Calculated properties

[LDA] BaAs2Te4 (R-3m): B_0 = 52 GPa